Simulation summary

Compound  Symmetry  Method  Result
Hg2PdF4  Immm, No. 71  r2SCAN, of the electrons alone, at long wavelengths  optical anisotropy Δn 0.574; refraction index 2.002
cubic BaTiO3  Pm-3m, No. 221  r2SCAN  hole effective mass in the heaviest direction 1.942 mₑ; separation ΔE between the top valence band and the next lower band at the hole band edge 0.00 eV; n-type N_v*K* 6.7